Relaxed structures from a DFT study of an O vacancy near the interface of orthorhombic Hf0.5Zr0.5O2(100) on amorphous Al2O3

They can include metastable forms and reference structures, such as a clean host or a free molecule. Learned potentials proposed many of the starting structures, and made any amorphous part.

A periodic cell (Al54Hf25O180Zr25), relaxed in r2SCAN:
284
Lattice="11.3069 0 0 0.0483 11.343 0 0 0 24.4208" pbc="T T T"
O 6.249 1.531 0.101
O 3.681 8.224 0.068
O 4.475 10.808 0.1
O 1.362 3.422 0.151
O 4.628 4.373 0.25
O 7.446 8.684 0.21
O 10.047 10.091 0.376
O 9.046 2.237 0.542
O 10.991 6.451 0.523
O 1.788 10.993 0.533
Zr 6.449 11.007 0.9
Zr 4.137 6.413 1.016
Zr 1.907 1.656 1.116
Zr 8.823 4.29 1.073
Zr 11.111 8.351 1.216
Hf 5.532 2.988 1.446
Hf 1.046 5.076 1.417
Hf 3.257 9.723 1.417
Hf 9.876 0.638 1.549
Hf 7.663 7.35 1.682
O 3.775 1.809 1.815
O 10.61 4.034 2.039
O 1.56 8.564 2.035
O 8.175 10.964 1.984
O 6.011 6.281 2.145
O 0.42 1.155 2.487
O 7.313 3.431 2.519
O 2.78 5.638 2.523
O 9.486 7.961 2.491
O 5.103 10.182 2.458
O 6.058 1.218 2.729
O 8.433 5.678 2.74
O 3.866 7.989 2.717
O 1.613 3.417 2.767
O 10.611 10.286 2.845
O 0.374 6.392 3.092
O 2.653 10.913 3.121
O 9.393 1.749 3.237
O 4.891 3.988 3.183
O 7.138 8.609 3.203
Zr 4.347 0.633 3.718
Zr 11.137 2.901 3.764
Zr 6.594 5.135 3.811
Zr 2.123 7.424 3.778
Zr 8.869 9.728 3.782
Hf 7.549 1.855 4.071
Hf 3.073 4.1 4.09
Hf 9.91 6.373 4.108
Hf 5.311 8.666 4.09
Hf 0.834 10.91 4.095
O 3.179 2.029 4.607
O 0.939 8.862 4.634
O 10.009 4.351 4.661
O 5.432 6.601 4.654
O 7.731 11.146 4.657
O 0.154 1.288 5.126
O 2.416 5.828 5.125
O 9.227 8.112 5.123
O 4.691 10.396 5.128
O 6.937 3.555 5.162
O 5.806 1.311 5.386
O 1.317 3.559 5.4
O 8.093 5.851 5.352
O 3.563 8.132 5.375
O 10.36 10.386 5.424
O 8.841 2.041 5.838
O 4.34 4.286 5.831
O 11.141 6.57 5.821
O 6.603 8.849 5.83
O 2.095 11.084 5.839
Zr 1.957 1.799 6.404
Zr 8.745 4.099 6.411
Zr 4.238 6.363 6.402
Zr 11.018 8.644 6.415
Zr 6.509 10.911 6.41
Hf 9.982 0.636 6.73
Hf 5.495 2.883 6.744
Hf 0.978 5.14 6.732
Hf 7.773 7.431 6.716
Hf 3.27 9.699 6.752
O 6.092 6.248 7.235
O 3.791 1.715 7.3
O 10.587 3.983 7.301
O 1.551 8.58 7.292
O 8.326 10.822 7.317
O 0.462 1.117 7.738
O 2.747 5.662 7.712
O 7.266 3.414 7.761
O 9.539 7.953 7.777
O 5.056 10.204 7.816
O 8.464 5.678 7.987
O 3.916 7.956 8.003
O 10.662 10.208 8.029
O 6.153 1.156 8.051
O 1.622 3.395 8.058
O 9.406 1.764 8.494
O 4.904 3.979 8.494
O 0.389 6.284 8.46
O 7.175 8.505 8.464
O 2.693 10.805 8.507
Zr 6.636 5.162 9.02
Zr 2.137 7.383 9.018
Zr 4.398 0.584 9.066
Zr 11.117 2.869 9.063
Zr 8.855 9.715 9.095
Hf 0.832 10.821 9.305
Hf 7.613 1.854 9.432
Hf 3.109 4.004 9.376
Hf 9.896 6.394 9.362
Hf 5.395 8.582 9.416
O 5.377 6.537 9.825
O 3.193 1.967 9.946
O 0.937 8.809 9.915
O 10.069 4.366 10.005
O 7.716 11.175 9.981
O 2.456 5.728 10.249
O 0.199 1.19 10.313
O 7.024 3.589 10.361
O 9.314 8.114 10.428
O 4.748 10.332 10.526
O 8.07 5.893 10.555
O 10.31 10.439 10.64
O 5.74 1.351 10.739
O 1.31 3.48 10.736
O 3.531 8.064 10.672
O 6.799 8.898 11.015
O 8.891 2.016 11.182
O 4.368 4.225 11.234
O 11.132 6.604 11.191
O 2.111 10.91 11.203
Zr 1.878 1.55 11.55
Zr 4.111 6.274 11.648
Zr 8.626 4.166 11.676
Zr 11.074 8.758 11.662
Zr 6.523 10.866 11.727
Hf 0.802 5.049 11.912
Hf 7.894 7.424 11.975
Hf 3.4 9.54 12.129
Hf 10.008 0.61 12.191
Hf 5.333 2.738 12.244
O 5.919 6.844 12.34
O 10.455 4.112 12.677
O 2.361 5.919 12.745
O 8.452 10.677 12.724
O 3.426 1.958 12.78
O 1.517 8.532 12.8
O 0.385 1.633 12.953
O 7.098 3.392 12.993
O 8.327 5.714 13.119
O 9.688 8.084 13.141
O 11.128 10.357 13.126
O 6.127 0.922 13.248
O 5.212 9.797 13.196
O 3.825 7.702 13.438
O 7.394 8.264 13.844
O 9.417 1.964 13.931
O 1.371 3.861 13.927
Al 5.636 7.8 13.899
O 2.877 10.445 13.915
Al 10.963 2.968 13.971
O 4.419 3.794 14.134
Al 2.119 7.158 14.061
Al 8.682 9.509 14.104
Al 2.896 2.891 14.204
Al 1.207 9.917 14.213
Al 7.905 2.718 14.393
O 0.321 6.361 14.471
Al 7.691 5.738 14.769
O 5.936 6.078 14.785
Al 10.193 7.354 14.751
Al 6.406 0.334 14.88
Al 4.218 9.95 15.03
Al 4.483 5.17 15.198
O 1.594 8.421 15.301
O 7.79 10.557 15.289
O 8.094 4.136 15.443
Al 0.972 4.955 15.416
O 2.769 5.815 15.357
O 10.05 9.053 15.409
O 6.987 1.819 15.55
O 5.27 8.519 15.497
O 2.361 2.095 15.576
O 10.809 3.858 15.608
O 8.935 6.602 15.744
O 0.782 10.98 15.652
O 5.071 11.313 15.84
Al 1.677 0.893 16.537
O 3.234 9.937 16.545
Al 11.018 9.97 16.601
Al 9.375 3.965 16.682
O 4.455 4.863 16.946
Al 6.12 8.127 17.004
Al 2.218 8.63 16.967
Al 8.204 10.296 16.991
O 1.179 5.228 17.228
Al 7.322 1.962 17.253
O 9.074 2.308 17.312
O 7.861 8.614 17.331
O 6.657 6.435 17.399
Al 2.938 5.652 17.481
O 9.812 10.898 17.458
Al 4.348 10.966 17.531
Al 8.56 6.875 17.678
O 7.278 0.265 17.803
O 0.48 1.381 17.771
O 3.112 7.371 17.769
O 0.722 9.17 17.818
O 2.818 0.642 17.886
Al 5.943 4.851 17.909
O 5.348 9.384 17.934
O 6.445 3.198 17.99
O 8.975 5.065 17.997
Al 10.121 1.185 18.24
O 10.339 7.142 18.267
Al 0.241 5.856 18.607
O 5.054 0.155 19.1
Al 1.657 1.085 19.2
O 3.107 5.341 19.298
Al 0.048 8.341 19.307
Al 6.926 0.042 19.545
O 1.229 7.01 19.5
Al 5.014 9.248 19.639
O 5.83 4.956 19.664
O 7.979 6.814 19.687
O 10.185 2.117 19.793
O 1.669 2.841 19.771
O 10.856 4.728 19.762
Al 3.084 7.247 19.778
O 3.216 9.2 19.813
Al 9.042 5.132 19.941
O 5.013 7.488 19.891
O 8.788 0.172 20.03
O 0.531 11.201 19.984
O 9.814 8.932 20.111
O 4.431 2.799 20.237
Al 3.057 3.876 20.238
O 6.812 1.615 20.342
O 8.108 3.707 20.342
Al 0.075 3.205 20.419
Al 6.25 3.355 20.376
Al 6.32 6.451 20.368
O 6.496 9.919 20.409
O 2.757 0.545 20.549
Al 4.447 1.054 20.478
Al 8.588 1.974 20.648
Al 10.267 10.605 20.66
Al 2.083 10.225 20.773
O 0.808 8.961 20.966
Al 8.903 7.713 21.074
O 9.381 6.037 21.508
O 3.108 7.185 21.793
O 2.544 4.311 21.945
O 5.019 0.281 21.98
O 6.601 6.045 22.041
O 0.191 2.802 22.138
O 7.682 8.525 22.124
O 6.079 3.41 22.22
Al 6.187 10.022 22.179
O 8.7 2.053 22.429
Al 0.317 8.135 22.415
O 2.804 10.055 22.433
O 10.274 10.588 22.412
O 0.502 6.38 22.456
Al 2.176 5.944 22.641
Al 3.917 8.581 22.717
Al 1.788 2.999 22.91
O 9.892 8.028 22.864
Al 3.634 0.13 23.083
Al 10.072 6.056 23.231
Al 7.173 2.446 23.293
Al 5.904 4.857 23.339
Al 7.061 7.301 23.308
O 7.396 10.77 23.347
O 2.714 1.601 23.384
Al 10.157 2.502 23.432
Al 8.854 9.6 23.379
O 9.963 4.292 23.732
Al 0.235 10.701 23.819
O 0.791 8.959 23.857
O 5.646 6.565 24.083
O 11.131 1.109 24.217
O 7.081 3.918 24.381
O 2.381 5.878 24.389
O 8.378 6.297 24.351

A periodic cell (Al54Hf25O180Zr25, charge +1, net moment 1 μB), relaxed in r2SCAN:
284
Lattice="11.3069 0 0 0.0483 11.343 0 0 0 24.4208" pbc="T T T"
O 4.509 10.671 0.034
O 6.316 1.4 0.104
O 1.311 3.451 0.144
O 3.598 8.162 0.158
O 4.643 4.345 0.28
O 6.826 8.56 0.275
O 10.094 10.155 0.359
O 9.102 2.186 0.541
O 10.901 6.495 0.508
O 1.914 11.023 0.631
Zr 6.462 10.848 0.928
Zr 8.797 4.236 1.099
Zr 4.1 6.331 1.112
Zr 1.922 1.729 1.155
Zr 11.122 8.44 1.22
Hf 5.562 2.898 1.447
Hf 0.975 5.106 1.412
Hf 9.968 0.592 1.528
Hf 3.291 9.713 1.467
Hf 7.653 7.413 1.678
O 3.807 1.765 1.844
O 10.58 4.024 2.043
O 6.025 6.236 1.965
O 1.576 8.559 2.044
O 8.207 10.88 1.953
O 0.46 1.134 2.52
O 7.33 3.393 2.5
O 2.737 5.625 2.512
O 9.484 7.986 2.468
O 5.123 10.17 2.479
O 1.604 3.408 2.749
O 8.403 5.685 2.722
O 6.083 1.189 2.752
O 3.879 7.95 2.755
O 10.662 10.248 2.828
O 4.889 3.993 3.133
O 0.358 6.39 3.086
O 9.412 1.693 3.231
O 7.139 8.586 3.24
O 2.697 10.852 3.197
Zr 4.366 0.624 3.756
Zr 11.134 2.878 3.782
Zr 6.595 5.115 3.785
Zr 2.111 7.423 3.799
Zr 8.899 9.723 3.788
Hf 7.577 1.823 4.082
Hf 3.076 4.079 4.093
Hf 9.894 6.364 4.103
Hf 5.312 8.656 4.126
Hf 0.863 10.902 4.12
O 3.183 2.024 4.607
O 10.001 4.338 4.646
O 5.438 6.572 4.599
O 0.948 8.854 4.649
O 7.731 11.12 4.656
O 0.16 1.283 5.144
O 6.942 3.554 5.13
O 2.423 5.812 5.112
O 9.232 8.105 5.12
O 4.699 10.387 5.158
O 8.095 5.844 5.343
O 5.82 1.3 5.396
O 1.32 3.552 5.391
O 3.575 8.113 5.392
O 10.367 10.38 5.415
O 8.847 2.03 5.836
O 4.348 4.272 5.809
O 11.142 6.56 5.808
O 6.592 8.826 5.849
O 2.096 11.08 5.865
Zr 1.958 1.797 6.424
Zr 8.746 4.095 6.411
Zr 4.242 6.344 6.403
Zr 11.02 8.634 6.426
Zr 6.515 10.899 6.431
Hf 9.99 0.627 6.742
Hf 5.499 2.874 6.747
Hf 0.977 5.135 6.732
Hf 7.78 7.419 6.722
Hf 3.276 9.69 6.773
O 6.094 6.235 7.219
O 3.797 1.711 7.299
O 10.589 3.976 7.29
O 1.554 8.569 7.293
O 8.335 10.811 7.316
O 2.753 5.657 7.702
O 0.468 1.113 7.751
O 7.268 3.409 7.75
O 9.546 7.945 7.779
O 5.065 10.196 7.833
O 8.465 5.673 7.983
O 3.921 7.949 8.011
O 10.668 10.204 8.03
O 6.157 1.151 8.053
O 1.623 3.394 8.055
O 9.41 1.76 8.491
O 4.904 3.979 8.481
O 0.393 6.277 8.454
O 7.182 8.493 8.467
O 2.699 10.797 8.516
Zr 6.638 5.159 9.021
Zr 2.141 7.38 9.024
Zr 4.402 0.58 9.077
Zr 11.119 2.867 9.069
Zr 8.857 9.709 9.106
Hf 0.836 10.82 9.315
Hf 7.619 1.85 9.435
Hf 3.114 4.001 9.38
Hf 9.901 6.389 9.367
Hf 5.402 8.578 9.425
O 5.385 6.533 9.823
O 3.192 1.964 9.942
O 0.944 8.807 9.917
O 10.066 4.362 9.995
O 7.72 11.174 9.978
O 2.459 5.726 10.249
O 0.197 1.192 10.323
O 7.02 3.587 10.359
O 9.321 8.111 10.432
O 4.752 10.332 10.533
O 8.073 5.893 10.555
O 10.316 10.438 10.641
O 5.746 1.35 10.737
O 1.313 3.48 10.736
O 3.54 8.06 10.676
O 6.81 8.901 11.014
O 8.891 2.017 11.179
O 4.375 4.229 11.218
O 11.137 6.604 11.189
O 2.114 10.914 11.204
Zr 1.88 1.552 11.558
Zr 8.628 4.169 11.678
Zr 4.119 6.272 11.654
Zr 11.078 8.759 11.666
Zr 6.53 10.868 11.732
Hf 0.812 5.052 11.915
Hf 7.902 7.426 11.978
Hf 3.408 9.541 12.128
Hf 10.014 0.618 12.194
Hf 5.348 2.748 12.23
O 5.925 6.85 12.342
O 10.455 4.121 12.667
O 2.369 5.931 12.747
O 8.458 10.683 12.72
O 3.437 1.991 12.764
O 1.524 8.54 12.8
O 0.388 1.645 12.961
O 7.104 3.402 12.991
O 8.332 5.721 13.12
O 11.131 10.364 13.126
O 6.134 0.932 13.25
O 9.697 8.092 13.151
O 5.221 9.799 13.194
O 3.83 7.714 13.45
O 7.404 8.271 13.847
O 9.414 1.981 13.935
O 1.366 3.893 13.914
Al 5.644 7.808 13.9
O 2.886 10.456 13.912
Al 10.961 2.988 13.969
O 4.427 3.848 14.116
Al 2.121 7.167 14.063
Al 8.69 9.521 14.102
Al 2.908 2.948 14.169
Al 1.217 9.923 14.203
Al 7.9 2.733 14.4
O 0.325 6.376 14.479
Al 7.691 5.761 14.768
O 5.94 6.102 14.798
Al 10.199 7.367 14.766
Al 6.413 0.349 14.883
Al 4.227 9.944 15.02
Al 4.488 5.195 15.218
O 1.588 8.429 15.299
O 7.81 10.583 15.285
O 8.075 4.157 15.442
Al 0.976 4.973 15.429
O 2.769 5.834 15.381
O 10.045 9.07 15.424
O 2.39 2.141 15.534
O 5.291 8.532 15.497
O 6.962 1.847 15.558
O 10.807 3.887 15.603
O 0.797 10.993 15.638
O 8.941 6.605 15.758
O 5.087 11.298 15.841
Al 1.705 0.927 16.467
O 3.244 9.914 16.536
Al 11.039 9.985 16.595
Al 9.367 4.015 16.664
O 4.461 4.888 16.973
Al 6.138 8.139 16.999
Al 2.214 8.622 16.965
Al 8.243 10.316 16.98
Al 7.319 1.991 17.257
O 9.072 2.348 17.265
O 1.174 5.24 17.255
O 7.868 8.641 17.341
O 6.659 6.453 17.415
Al 2.936 5.666 17.516
O 9.849 10.944 17.456
Al 4.353 10.955 17.511
O 0.526 1.484 17.685
Al 8.55 6.876 17.698
O 7.315 0.285 17.8
O 2.843 0.661 17.804
O 3.091 7.39 17.838
O 0.714 9.153 17.811
Al 5.947 4.875 17.947
O 8.963 5.065 18.017
O 5.302 9.326 17.96
Al 10.18 1.267 18.132
O 6.45 3.207 18.058
O 10.325 7.13 18.279
Al 0.219 5.84 18.64
O 5.072 0.141 19.067
Al 1.705 1.14 19.11
O 3.101 5.353 19.331
Al 11.314 8.334 19.294
Al 6.933 0.027 19.521
O 1.189 7.001 19.551
O 1.648 2.869 19.735
O 5.831 4.98 19.703
O 7.966 6.795 19.697
Al 4.971 9.238 19.657
O 10.163 2.079 19.751
O 10.821 4.723 19.816
Al 3.034 7.247 19.835
O 0.555 11.243 19.841
Al 9.011 5.141 19.986
O 3.197 9.217 19.967
O 8.733 0.135 20.134
O 4.989 7.503 20.1
O 9.754 8.975 20.066
O 4.42 2.789 20.237
Al 3.042 3.869 20.242
O 2.794 0.589 20.434
O 6.764 1.575 20.367
Al 0.052 3.171 20.405
Al 6.24 3.336 20.353
O 8.103 3.678 20.376
O 6.486 9.904 20.375
Al 4.49 1.026 20.469
Al 6.343 6.45 20.485
Al 10.32 10.647 20.566
Al 8.573 1.933 20.657
Al 1.993 10.342 20.748
O 0.738 9.016 20.921
Al 8.805 7.782 21.078
O 9.332 6.11 21.556
O 3.016 7.091 21.826
O 2.483 4.299 21.945
O 4.936 0.026 21.957
O 7.262 8.263 21.98
O 0.197 2.767 22.128
O 6.676 5.784 22.094
Al 6.353 9.973 22.128
O 6.021 3.234 22.227
O 10.515 10.829 22.321
O 8.722 2.004 22.442
Al 0.222 8.193 22.366
O 0.38 6.437 22.473
O 2.16 10.647 22.51
Al 2.024 5.891 22.659
O 9.729 8.33 22.673
Al 1.79 2.975 22.928
Al 4.156 7.873 22.939
Al 3.571 0.125 23.135
Al 10.015 5.995 23.249
Al 9.246 9.989 23.247
Al 7.194 2.373 23.303
Al 5.805 4.69 23.274
Al 6.973 7.156 23.328
O 7.575 10.62 23.262
Al 10.197 2.463 23.438
O 2.858 1.714 23.484
Al 0.706 10.796 23.62
O 9.923 4.264 23.736
O 5.221 6.575 23.676
O 0.743 8.943 23.836
O 11.277 1.119 24.238
O 8.314 6.368 24.322
O 7.064 3.862 24.361
O 2.322 5.859 24.388

A periodic cell (Al54Hf25O180Zr25, charge +2), relaxed in r2SCAN:
284
Lattice="11.3069 0 0 0.0483 11.343 0 0 0 24.4208" pbc="T T T"
O 4.534 10.664 0.048
O 6.323 1.401 0.108
O 1.393 3.53 0.088
O 4.638 4.31 0.323
O 3.71 8.15 0.338
O 6.81 8.591 0.304
O 10.193 10.19 0.353
O 10.926 6.511 0.481
O 9.116 2.194 0.551
O 1.939 11.031 0.641
Zr 6.476 10.839 0.946
Zr 1.949 1.763 1.149
Zr 8.795 4.221 1.118
Zr 11.175 8.456 1.236
Zr 4.255 6.24 1.31
Hf 0.936 5.124 1.359
Hf 10.004 0.613 1.544
Hf 5.582 2.88 1.465
Hf 3.324 9.739 1.512
Hf 7.732 7.456 1.671
O 3.821 1.77 1.862
O 8.244 10.885 1.937
O 10.621 4.046 2.02
O 6.131 6.254 1.995
O 1.614 8.587 2.064
O 2.675 5.648 2.417
O 0.498 1.15 2.52
O 7.341 3.408 2.517
O 9.529 8.022 2.458
O 5.153 10.179 2.509
O 1.625 3.417 2.728
O 8.46 5.702 2.716
O 6.098 1.205 2.774
O 3.916 7.92 2.84
O 10.687 10.272 2.84
O 4.881 4.127 3.073
O 0.361 6.422 3.055
O 9.439 1.719 3.231
O 7.175 8.594 3.245
O 2.725 10.859 3.23
Zr 4.392 0.62 3.794
Zr 11.173 2.886 3.793
Zr 6.665 5.132 3.824
Zr 2.118 7.437 3.819
Zr 8.928 9.736 3.808
Hf 7.607 1.823 4.102
Hf 3.093 4.072 4.088
Hf 9.933 6.369 4.118
Hf 0.887 10.913 4.137
Hf 5.353 8.66 4.162
O 3.217 2.044 4.611
O 10.031 4.343 4.642
O 5.497 6.58 4.617
O 0.972 8.87 4.662
O 7.754 11.129 4.66
O 0.18 1.295 5.147
O 6.959 3.555 5.13
O 2.46 5.806 5.072
O 9.26 8.108 5.121
O 4.722 10.389 5.182
O 5.843 1.303 5.409
O 1.342 3.557 5.388
O 8.131 5.843 5.352
O 3.601 8.109 5.423
O 10.389 10.389 5.426
O 8.867 2.034 5.841
O 4.373 4.272 5.793
O 11.192 6.571 5.798
O 6.63 8.838 5.864
O 2.121 11.094 5.877
Zr 1.973 1.803 6.442
Zr 8.769 4.091 6.43
Zr 4.264 6.341 6.411
Zr 11.037 8.645 6.444
Zr 6.532 10.907 6.457
Hf 0.992 5.134 6.74
Hf 7.8 7.421 6.739
Hf 10.007 0.63 6.76
Hf 5.509 2.878 6.76
Hf 3.293 9.69 6.793
O 6.116 6.239 7.223
O 3.811 1.716 7.307
O 10.61 3.978 7.29
O 1.568 8.579 7.304
O 8.354 10.819 7.326
O 7.281 3.412 7.748
O 2.763 5.665 7.686
O 0.485 1.116 7.756
O 9.565 7.945 7.783
O 5.084 10.196 7.846
O 8.484 5.671 7.988
O 3.934 7.949 8.023
O 10.681 10.208 8.036
O 6.169 1.153 8.06
O 1.638 3.397 8.06
O 9.424 1.77 8.493
O 4.912 3.987 8.478
O 0.404 6.275 8.452
O 7.198 8.489 8.475
O 2.714 10.799 8.526
Zr 6.653 5.161 9.028
Zr 2.152 7.378 9.031
Zr 4.415 0.579 9.093
Zr 11.136 2.867 9.084
Zr 8.869 9.71 9.12
Hf 0.851 10.815 9.326
Hf 7.632 1.848 9.443
Hf 3.131 3.991 9.395
Hf 9.918 6.386 9.378
Hf 5.415 8.573 9.435
O 5.396 6.528 9.826
O 0.949 8.802 9.92
O 3.197 1.959 9.952
O 10.079 4.361 10
O 7.726 11.172 9.982
O 2.471 5.72 10.244
O 0.203 1.19 10.324
O 7.033 3.587 10.352
O 9.327 8.108 10.436
O 4.756 10.329 10.539
O 8.084 5.891 10.558
O 10.32 10.437 10.645
O 5.753 1.35 10.739
O 1.32 3.476 10.745
O 3.547 8.054 10.678
O 6.819 8.901 11.019
O 8.896 2.013 11.182
O 4.381 4.222 11.217
O 11.145 6.599 11.19
O 2.113 10.908 11.207
Zr 1.876 1.545 11.57
Zr 8.628 4.165 11.683
Zr 4.12 6.266 11.657
Zr 11.079 8.755 11.67
Zr 6.53 10.866 11.736
Hf 0.808 5.044 11.924
Hf 7.905 7.422 11.982
Hf 3.406 9.534 12.129
Hf 10.008 0.611 12.203
Hf 5.339 2.74 12.243
O 5.925 6.852 12.339
O 10.453 4.113 12.67
O 8.454 10.679 12.723
O 3.432 1.984 12.773
O 2.372 5.916 12.751
O 1.524 8.532 12.796
O 0.381 1.637 12.968
O 7.1 3.398 12.986
O 8.331 5.716 13.123
O 11.127 10.355 13.128
O 6.122 0.926 13.249
O 9.694 8.089 13.151
O 5.219 9.79 13.195
O 3.824 7.707 13.447
O 9.403 1.978 13.941
O 1.357 3.882 13.925
Al 5.638 7.809 13.895
O 7.403 8.258 13.857
O 2.879 10.451 13.907
Al 10.951 2.98 13.974
O 4.42 3.845 14.111
Al 2.113 7.161 14.058
Al 8.681 9.516 14.104
Al 2.902 2.942 14.179
Al 1.212 9.915 14.202
Al 7.891 2.736 14.401
O 0.316 6.37 14.463
Al 7.679 5.768 14.766
O 5.929 6.104 14.792
Al 10.191 7.363 14.765
Al 6.398 0.349 14.882
Al 4.218 9.939 15.014
Al 4.483 5.192 15.211
O 1.569 8.42 15.294
O 7.797 10.586 15.279
O 8.045 4.162 15.447
Al 0.953 4.97 15.423
O 2.758 5.827 15.389
O 10.024 9.066 15.429
O 2.398 2.126 15.542
O 5.276 8.527 15.491
O 6.936 1.855 15.551
O 10.784 3.892 15.599
O 0.785 10.982 15.633
O 8.94 6.592 15.765
O 5.075 11.293 15.839
Al 1.706 0.906 16.46
O 3.222 9.912 16.524
Al 11.022 9.984 16.594
Al 9.346 4.04 16.657
O 4.452 4.878 16.962
Al 6.12 8.133 16.99
Al 2.192 8.621 16.958
Al 8.229 10.313 16.968
Al 7.307 2.008 17.241
O 9.057 2.365 17.242
O 1.139 5.244 17.243
O 7.849 8.641 17.334
O 6.642 6.447 17.408
Al 2.912 5.663 17.477
Al 4.338 10.942 17.499
O 9.831 10.944 17.457
O 0.516 1.453 17.669
Al 8.523 6.883 17.696
O 7.317 0.302 17.786
O 2.836 0.644 17.81
O 3.069 7.386 17.825
O 0.689 9.143 17.81
Al 5.929 4.871 17.943
O 5.284 9.325 17.941
O 8.93 5.069 18.032
Al 10.166 1.278 18.089
O 6.435 3.197 18.084
O 10.288 7.127 18.298
Al 0.188 5.833 18.636
O 5.062 0.119 19.063
Al 1.69 1.107 19.103
O 3.073 5.326 19.287
Al 11.287 8.326 19.297
Al 6.927 0.036 19.486
O 1.165 6.989 19.541
Al 4.958 9.245 19.636
O 10.129 2.061 19.724
O 1.611 2.838 19.681
O 5.797 4.971 19.702
O 7.898 6.824 19.706
O 10.792 4.722 19.832
Al 3.022 7.251 19.794
O 0.552 11.23 19.848
Al 8.969 5.148 19.987
O 3.182 9.227 19.951
O 4.953 7.513 20.069
O 9.726 8.976 20.086
O 8.702 0.123 20.184
O 4.41 2.759 20.219
Al 3.023 3.82 20.152
Al 6.217 3.325 20.333
O 6.517 9.892 20.317
O 6.732 1.553 20.393
Al 0.026 3.15 20.375
O 8.076 3.67 20.379
O 2.788 0.585 20.454
Al 4.487 0.999 20.464
Al 6.276 6.448 20.478
Al 10.313 10.649 20.567
Al 8.555 1.927 20.661
Al 1.983 10.327 20.756
O 0.719 9.004 20.919
Al 8.724 7.808 21.082
O 9.232 6.126 21.559
O 2.911 7.011 21.723
O 2.42 4.207 21.84
O 7.149 8.34 22.033
O 5 11.256 21.952
O 0.169 2.752 22.108
O 6.596 5.837 22.11
Al 6.51 10.105 22.052
O 6.002 3.242 22.228
O 10.55 10.841 22.323
O 8.709 2.016 22.447
Al 1.837 5.765 22.42
O 0.253 6.424 22.415
Al 0.166 8.194 22.354
O 2.163 10.625 22.52
O 9.677 8.356 22.679
Al 1.781 2.907 22.885
Al 3.575 0.082 23.152
Al 9.917 6.008 23.239
Al 7.181 2.387 23.302
Al 5.781 4.686 23.286
Al 3.572 7.256 23.315
Al 9.293 10.022 23.267
O 7.642 10.675 23.274
Al 10.185 2.473 23.432
Al 6.863 7.202 23.359
O 2.879 1.69 23.474
Al 0.718 10.791 23.64
O 9.91 4.277 23.742
O 5.155 6.507 23.744
O 0.772 8.902 23.818
O 2.455 6.017 24.084
O 0.009 1.167 24.243
O 8.284 6.404 24.297
O 7.064 3.873 24.365
